{"formula": "N₂ on clean Pt(111)", "case": "molecular adsorbate, areal density 0.94 nm⁻²", "xc": "rev-vdW-DF2", "min. d(N–Pt), adsorbate N to surface Pt [Å]": 1.96}